Computed values

C₈H₂₀AlN₃ in No. 2 / r2SCAN+rVV10 shifted to the HSE06 gap / refractive index at 589 nm (nearly perpendicular to the ab plane) 1.63 / refractive index at 589 nm (at 7° from b) 1.63 / refractive index at 589 nm (at 21° from a) 1.64
TlNbF6 in R-3 / r2SCAN shifted to the HSE06 gap / refractive index at 589 nm (across c) 1.62 / refractive index at 589 nm (along c) 1.63
FrCuS (francium copper sulfide) in No. 63 / r2SCAN+rVV10 shifted to the HSE06 gap / refractive index at 589 nm (along a) 1.93 / refractive index at 589 nm (along b) 2.11 / refractive index at 589 nm (along c) 2.47
HgMnCl₄ (mercury manganese chloride) in No. 166 / r2SCAN+U+rVV10 shifted to the HSE06 gap / refractive index at 589 nm (across c) 1.99 / refractive index at 589 nm (along c) 1.95
tavorite LiFe(SO4)F in P-1 / r2SCAN+U shifted to the HSE06 gap / refractive index at 589 nm (at 15° from c) 1.62 / refractive index at 589 nm (at 56° from a) 1.63 / refractive index at 589 nm (at 39° from a) 1.64
Cs2SnBr2Cl2 in I4/mmm / r2SCAN+rVV10 shifted to the HSE06 gap / refractive index at 589 nm (across c) 2.62 / refractive index at 589 nm (along c) 2.00
PbPuF₆ (lead plutonium fluoride) in No. 166 / r2SCAN shifted to the HSE06 gap / refractive index at 589 nm (across c) 1.49 / refractive index at 589 nm (along c) 1.51
Ag₂MgF₈ (silver magnesium fluoride) in No. 14 / r2SCAN shifted to the HSE06 gap / refractive index at 589 nm (along b) 1.50 / refractive index at 589 nm (at 45° from a) 1.91 / refractive index at 589 nm (at 26° from c) 1.98
Rb₂PbCl₄F₂ in No. 12 / r2SCAN+rVV10 shifted to the HSE06 gap / refractive index at 589 nm (at 49° from c) 1.68 / refractive index at 589 nm (at 38° from a) 1.83 / refractive index at 589 nm (along b) 1.88
YBrF₂ in No. 166 / r2SCAN+rVV10 shifted to the HSE06 gap / refractive index at 589 nm (across c) 1.84 / refractive index at 589 nm (along c) 1.83
Ca₂PbSnTe₄ (calcium lead tin telluride) in No. 139 / r2SCAN+rVV10 shifted to the HSE06 gap / refractive index at 589 nm (across c) 5.00 / refractive index at 589 nm (along c) 4.39
NaLi₂TlI₄ (sodium lithium thallium iodide) in No. 121 / r2SCAN shifted to the HSE06 gap with spin–orbit coupling / refractive index at 589 nm (across c) 1.92 / refractive index at 589 nm (along c) 1.97